Calculated properties

| formula | symmetry | observed | functional | result |
|---|---|---|---|---|
| triclinic KNi2F8 | P-1 | - | r2SCAN+rVV10 | D_calc 3.55 g/cm3; atomization energy per atom 3.72 eV atom⁻¹ |
| rhombohedral caesium metaborate (CsBO2) | R-3c | CsBO2 (cubic): density = 3.7 g/cm³ (approximate) | DFT (r2SCAN) | D_calc 3.86 g/cm3; formation energy with respect to competing phases -54 meV per atom; atomization energy per atom 5.57 eV atom⁻¹ |
| ThOTe | P4/nmm | density = 9.72 g/cm³ (PbFCl type, X-ray density, X-ray diffraction) | r2SCAN+rVV10 | D_calc 9.58 g/cm3; formation energy with respect to competing phases -97 meV per atom; atomization energy per atom 6.84 eV atom⁻¹ |
| monoclinic Sr2InTaO6 | P2_1/m | - | DFT (r2SCAN) | D_calc 6.99 g/cm3; formation energy with respect to competing phases 20 meV per atom; atomization energy per atom 6.06 eV atom⁻¹ |
| rhombohedral Gd4Ag15ZnIn4 | R3m | - | DFT (r2SCAN) | D_calc 9.57 g/cm3; formation energy with respect to competing phases 20 meV per atom; atomization energy per atom 3.16 eV atom⁻¹; D(EF) 0.23 per eV per atom |
| tetragonal K2OsO2(OH)4 | I4/mmm | - | r2SCAN+rVV10 | D_calc 4.57 g/cm3; formation energy with respect to competing phases 240 meV per atom; atomization energy per atom 3.96 eV atom⁻¹ |
| rhombohedral Sc6NpO12 | R-3 | - | DFT (r2SCAN) | D_calc 5.17 g/cm3; formation energy with respect to competing phases -1 meV per atom; atomization energy per atom 6.99 eV atom⁻¹ |
| orthorhombic Li3Ni2TaO6 | Fddd | - | r2SCAN+U | D_calc 6.22 g/cm3; formation energy with respect to competing phases 19 meV per atom |